Computed values

DFT-PBE run on TaNbN2 (Amm2) finished: volume = 11 Å^3/atom